compound & symmetry & case & theory & result \\
\hline
Ti$_{2}$V$_{2}$S$_{5}$Se$_{3}$ & Pm & - & PBEsol+DMFT & largest screened d-shell local moment in the paramagnetic phase 0.689 μB; maximum equal-time d-shell moment 1.891 μB; quasiparticle mass renormalization 1.472 \\
W$_{2}$Zr$_{3}$ & I4/mmm & - & DFT-PBEsol & near-Fermi-level density of states (DOS, window half-width ≈ 0.2 eV) 1.487 states/eV per atom \\
MoTa$_{2}$S$_{4}$Se$_{2}$ & P-6m2 & biaxial ε$_{∥}$ = +1.5%, (0001) plane & r²SCAN+rVV10 & strain component in the direction normal to (0001) -0.444 % \\
HfAu2 & I4/mmm & at 6 GPa & WC & near-Fermi-level density of states (DOS, window half-width ≈ 0.2 eV) 0.471 states/eV per atom; mean magnitude of the group velocity on the Fermi surface 2.959 10⁵ m/s \\
TiPdNi4 & F-43m & -1.2% uniaxial strain along [001] & DFT-PBEsol & average volume per atom 11.7 A^3/atom \\
Ta$_{6}$Al$_{2}$HfC$_{6}$ & Immm & - & DFT-PBEsol & calculated band-gap energy 0.00 eV \\
ReVSe$_{3}$Te & Pm & biaxial ε$_{∥}$ = -1%, (001) plane & r²SCAN+D3(BJ) & maximum distance from Se to its first-shell neighbors 2.610 Å; strain component in the direction normal to (001) 1.339 % \\
Cu2CdGeTe4 & I-42m & +2% uniaxial strain along [001], other dimensions held & PET-OMat-S (machine-learned potential) & strain energy per atom 2.154 meV atom⁻¹; σ (uniaxial, tension positive) 1.147 GPa \\
LiScRhSb & F-43m & - & AM05 & bulk modulus 118 GPa \\
SnAuSb & F-43m & - & vdW-DF-cx & min. optical phonon freq. at Γ (imag. as negative) 85.03 cm^-1 \\
MnCoAl & I4mm & on the lattice of MnCoGa & DFT-PBEsol & net magnetic moment μ 1.27 μ_B/atom \\
Al$_{2}$CoY & Cmcm & - & DFT-PBEsol & density ρ 4.878 g/cc; mean nearest-neighbour distance 2.522 Å; lattice parameter a 4.005 Å; length of lattice vector c 6.975 Å; mean distance d$_{avg}$ of the 13 nearest atoms from the Y site 3.087 Å \\